Nb3Pd2 [I4/mmm], +1.5% biaxial strain in the (001) plane | HSE | density of states within about 0.2 eV of the Fermi level 0.671 states/eV per atom | energy relative to the unstrained cell 7.729 meV/atom | mean in-plane stress, positive in tension 4.986 GPa
VMoNbS6 [Cm], -1% biaxial strain in the (001) plane | r²SCAN+D3(BJ) | density of states within about 0.2 eV of the Fermi level 0.282 states/eV per atom | energy relative to the unstrained cell 2.877 meV/atom | mean in-plane stress, positive in tension -2.674 GPa
orthorhombic CuAuCa [Imm2] | r²SCAN | density of states within about 0.2 eV of the Fermi level 0.349 states/eV per atom
TiAl3-type Pd3Ta, +3% biaxial strain in (001), no Poisson relaxation | HSE | density of states within about 0.2 eV of the Fermi level 0.296 states/eV per atom | mean Fermi velocity 6.519 10⁵ m/s | energy relative to the unstrained cell 40.05 meV/atom | mean in-plane stress, positive in tension 13.10 GPa
trigonal Nb3TiC2 [P3m1] | HSE | density of states within about 0.2 eV of the Fermi level 0.504 states/eV per atom
inverse perovskite InSc3N, [110] axis strained by -3.6%, remaining dimensions unchanged | r²SCAN | density of states within about 0.2 eV of the Fermi level 0.453 states/eV per atom | energy relative to the unstrained cell 17.98 meV/atom | uniaxial stress, positive in tension -9.480 GPa
cubic TiY3O [Pm-3m], in the unit cell of Y3ZrO | PBEsol+SOC | density of states within about 0.2 eV of the Fermi level 1.533 states/eV per atom
tetragonal Cu2AuAsTe4 [I-42m] | r²SCAN | density of states within about 0.2 eV of the Fermi level 0.283 states/eV per atom
orthorhombic GaTi5 [Cmmm] | GGA-PBEsol | density of states within about 0.2 eV of the Fermi level 1.247 states/eV per atom | shear modulus (Hill average) 47.45 GPa | Young's modulus (Hill average) 126.0 GPa | Poisson's ratio (Hill average) 0.328 | longitudinal speed of sound in a polycrystal 5.896 km/s | transverse speed of sound in a polycrystal 2.983 km/s
Ca2LaInN [P4/mmm] | r²SCAN+SOC | density of states within about 0.2 eV of the Fermi level 0.865 states/eV per atom
orthorhombic AlMo2Nb [Ama2], in the unit cell of WMo2Al | WC | density of states within about 0.2 eV of the Fermi level 0.675 states/eV per atom
hexagonal Al2NiAgTi2 [P-6m2] | LAK | density of states within about 0.2 eV of the Fermi level 0.922 states/eV per atom
alpha-Pt2Si, uniaxially strained by -1% along [001] | r²SCAN | density of states within about 0.2 eV of the Fermi level 0.249 states/eV per atom | mean Fermi velocity 10.56 10⁵ m/s | Drude plasma energy (mean over directions) 7.401 eV | Drude plasma energy (in the basal plane) 6.176 eV | Drude plasma energy (along c) 9.383 eV | resistivity times mean free path, ρλ (mean over directions) 10.64 10⁻¹⁶ Ω m²
tetragonal AgAuPtY [I-4m2] | DFT-LDA | density of states within about 0.2 eV of the Fermi level 0.327 states/eV per atom | mean Fermi velocity 6.097 10⁵ m/s
Heusler InCu2Sc | r²SCAN | density of states within about 0.2 eV of the Fermi level 0.345 states/eV per atom | mean Fermi velocity 6.387 10⁵ m/s | Drude plasma energy (mean over directions) 4.973 eV | resistivity times mean free path, ρλ (mean over directions) 13.37 10⁻¹⁶ Ω m²
cubic AlZnRh2 [Fm-3m], uniaxially strained by +2% along [001] | HISS | density of states within about 0.2 eV of the Fermi level 0.201 states/eV per atom | mean Fermi velocity 10.81 10⁵ m/s | energy relative to the unstrained cell 3.902 meV/atom | uniaxial stress, positive in tension 4.875 GPa
orthorhombic In2TiY2 [Immm] | LDA (VWN) | density of states within about 0.2 eV of the Fermi level 1.207 states/eV per atom | spin polarisation near the Fermi level 10.57 % | largest spin moment on one atom 0.731 μB
rhombohedral ZnNa3F6 [R3], in the unit cell of Na3HgF6 | BEEF-vdW (remark: doubtful: the average over energy may be far from the value at the Fermi level itself, and can even change the other way) | density of states within about 0.2 eV of the Fermi level 1.545 states/eV per atom
tetragonal NiRh5 [P4/mmm], [001] axis strained by +2%, remaining dimensions unchanged | AM05 | density of states within about 0.2 eV of the Fermi level 1.514 states/eV per atom | energy relative to the unstrained cell 6.173 meV/atom | uniaxial stress, positive in tension 7.617 GPa
orthorhombic Ag3Au2 [Immm] | DFT-LDA | density of states within about 0.2 eV of the Fermi level 0.250 states/eV per atom
tetragonal AgSrSi3 [I4mm], (110)-plane biaxial strain: +1.2% | r²SCAN | density of states within about 0.2 eV of the Fermi level 0.217 states/eV per atom | energy relative to the unstrained cell 1.989 meV/atom | mean in-plane stress, positive in tension 1.377 GPa
orthorhombic Cu3Mo [Pmm2] | mBEEF | density of states within about 0.2 eV of the Fermi level 0.570 states/eV per atom | mean Fermi velocity 3.261 10⁵ m/s
ZrNbMo [P3m1] | GGA-PBEsol | density of states within about 0.2 eV of the Fermi level 1.154 states/eV per atom | mean Fermi velocity 3.941 10⁵ m/s | shear modulus (Hill average) 32.77 GPa | Young's modulus (Hill average) 92.12 GPa | elastic constant C11 205.5 GPa | elastic constant C12 163.5 GPa
Ba3LaC4 [I4/mmm] | r²SCAN (remark: doubtful: a missing or small moment may come from starting with too little spin, or none) | density of states within about 0.2 eV of the Fermi level 0.962 states/eV per atom